Simulation summary

Task: estimate the DFT (r2SCAN) result for Be3Zn3S5Se (space group P3m1).
Answer: mass density 3.661 g/cm³, average nearest-neighbor distance 2.200 Å, lattice parameter a 3.657 Å, length of lattice vector c 18.11 Å and ⟨d⟩ from the Be site to its 4 NNs 2.190 Å

Q: What does RS-DDH give for InGaBAlP4 (space group Pm) (-3.6% uniaxial strain along [001], other dimensions held)?
A: The calculated Eg^dir is 1.191 eV.

Task: estimate the r2SCAN+D3(BJ) result for LiAlTe2O8 (space group C2/m) (remark: doubtful).
Answer: directionally averaged hole effective mass (harmonic mean) 1.669 m₀

Task: estimate the DFT (r2SCAN) result for Ba2PtZn (space group Amm2).
Answer: atomic volume 33.0 Å^3/atom

Q: What does DFT (PBEsol) give for MgCN2 (space group P63/mmc) (uniaxial [1-100] strain of -3.6%)?
A: The atomic volume is 10.6 Å^3/atom.

Q: What does CAM-B3LYP give for α-PbO (uniaxial [100] strain of +1.6%)?
A: The calculated electronic band gap is 4.50 eV.
Experiment gives unstrained PbO (tetragonal, P4/nmm) a band gap of 1.9 eV (indirect).

Task: estimate the GW (G0W0@HSE06) result for In2Al2N3As (space group C2) (lattice parameters set to In2Al2N3P values).
Answer: calculated electronic band gap 1.18 eV

Q: What does DFT (PBEsol) give for SrZnC2O6 (space group R-3) (+1.5% (10-10) biaxial strain) (remark: without LO-TO splitting)?
A: The highest-frequency Γ mode without LO–TO splitting is 1400 cm⁻¹.